Computed values

AgThNTe [P4/nmm] by r2SCAN meta-GGA → bulk elastic modulus 76 GPa
LiMgAs [F-43m] by r2SCAN meta-GGA → shear modulus μ 6 GPa, Young's modulus 17 GPa
(211)-oriented Cs₄MgBi₂ surface [I4/mcm] by r2SCAN meta-GGA → E_vac − E_F 1.38 eV
rocksalt PbTe, start: r²SCAN by G₀W₀@r²SCAN → minimum direct G0W0 band gap (r2SCAN starting point) 1.28 eV, minimum direct gap minus fundamental gap from G0W0 on top of r2SCAN 0.00 eV [lab value: smallest direct gap = 0.32 eV (rocksalt, 300 K)]
Ni6PtO8 [Fm-3m], temperature: 300 by r²SCAN+U → Γ_4ph/Γ_total of heat-carrying phonons at 300 K (r2SCAN+U, BTE) 6.7 %, r2SCAN+U BTE phonon MFP at 50% thermal conductivity accumulation at 300 K 134.9 nm
Li₂HfWN₄ [Pc] by r2SCAN meta-GGA → hydrostatic piezoelectric charge coefficient 9.7 pC/N, highest piezoelectric charge constant in shear 28.6 pC/N, maximum thickness-shear mode (TSM) coupling k² 18.4 %
Sc3SbSe6 [C2/m] by HSE06 hybrid DFT → calculated minimum direct energy gap 2.31 eV, calculated density 4.70 g cm⁻³
Ni₂O₃ [P2₁/m] by r²SCAN+U → calculated band-gap energy 0.00 eV
VSbO₄ [I4₁md], double counting: following, bands: r2scan, kelvin: 600, wavelength: 633 by r²SCAN+DMFT at 600 K with no U on the anions, paramagnetic, at long wavelengths → long-wavelength index of refraction from dynamical mean-field theory 2.45
BaMn₂Ge₂ [I4/mmm] by r2SCAN meta-GGA → shear modulus μ 46 GPa, Young's modulus 109 GPa
LaBi₂ [Cmce] by r²SCAN with the coupling to phonons → linear specific heat coefficient at the r2SCAN level 3.15 mJ/(mol K²)
TiVAl₄B₁₂ [P6mm] by linear response in PBEsol → electron-phonon coupling constant λ 0.48
MoB₄ [R-3m] by r²SCAN+rVV10 → calculated density 5.62 g cm⁻³, energy relative to competing phases 47 meV atom⁻¹, cohesion energy 6.47 eV/atom, DOS at E_F 0.16 per eV per atom [lab value: MoB4 (hexagonal): density = 6.18 g/cm³ (theoretical density)]
YOBr [P4/nmm], temperature: 300 by Boltzmann equation in the hybrid HSE06+D3 (remark: relaxed again to a c axis 8% shorter than its try's) → mean phonon thermal conductivity at 300 K from Boltzmann transport with the HSE06 hybrid functional 6.08 W/mK, HSE06 lattice thermal conductivity along the least conductive direction at 300 K 1.43 W/mK, lattice thermal conductivity anisotropy κ_max/κ_min at 300 K (HSE06) 5.9, mode-averaged phonon linewidth normalized by frequency at 300 K with the HSE06 hybrid functional 1.6 %, coherence fraction κ_C/κ_L at 300 K (HSE06, BTE) 1.89 %
Zr₃Nb₂WC₆ [C2/m] by r2SCAN meta-GGA (remark: with spin-orbit coupling) → energy relative to competing phases 42 meV atom⁻¹
SnTaS3 [Pnma] by r2SCAN meta-GGA → cell volume per atom 22.5 Å3/atom
Nb2VO4 [Pnnm] by PBEsol+U, on the structure from r²SCAN+U, of the electrons alone, at long wavelengths → index of refraction (n) 3.168, birefringence 1.239
La₂O₂(O₂) [C2/m] by DD-r²SCANH with spin-orbit coupling → calculated band-gap energy 6.23 eV
Cs2PdI2Cl4 [I4/mmm] by r²SCAN+rVV10 → net magnetic moment μ 0.00 μB per atom
LiMo₂O₃(OH) [Cm] by r²SCAN+U → largest local moment 1.71 μ_B, magnetization 0.00 T
LuYGeAs [R3m], spin-orbit: if heavy by the Boltzmann equation for a metal (on r²SCAN's electron-phonon coupling, with PBEsol's spin-orbit correction) → r2SCAN electron-phonon resistivity at 300 K, SOC-corrected where applicable 33.44 uOhm cm, lowest principal value of ρ_e-ph at 300 K from r2SCAN with any correction for spin-orbit interaction 27.75 uOhm cm, resistivity along the most resistive direction divided by that along the least resistive (r²SCAN, any spin-orbit correction included) 2.04, electron MFP at 300 K (r²SCAN, incl. SOC correction if any) 8.4 nm, τ_Drude(300 K) 8.5 fs, electrical resistivity of a square nanowire 8 nm wide at 300 K (r2SCAN, with any SOC correction) 42.5 uOhm cm
AsP [P6₃mc], orbitals: As P by r²SCAN+D4 → proportion of arsenic p states at the bottom of the conduction band of a free-standing single layer 40 %, P s contribution to the monolayer conduction band minimum 6 %, proportion of phosphorus p states at the bottom of the conduction band of a free-standing single layer 39 %
SrLaC4 [Imma], (010) surface by r2SCAN meta-GGA → γ_surf 0.53 J/m²
AgMoOF₅ [P-1] by rev-vdW-DF2 → E_f -2.15 eV/atom